Compound, Symmetry, Method, Remark, Magnetic moment [Bohr magnetons per atom]
HgCd₂ZnSb₄, "Pc, #7", HSE06, -, 0.00
CaNd2B15H2, I4/mmm, r2SCAN, 4f moments left out, 0.00
LiBeSb, "R3m, #160", r2SCAN+rVV10, -, 0.00
RuS, "P6₃/mmc, #194", r2SCAN, -, 0.00
AgAlSi₂As₂P₂, "P4̄, #81", r2SCAN, -, 0.00
CrTc₂C₂, "P6₃/mmc, #194", PBEsol, -, 0.00
Nb₂InN, "P6₃/mmc, #194", r2SCAN, -, 0.00
Gd₅Sc₃O₁₂, "P1, #1", r2SCAN, the magnetic order is undecided, 0.35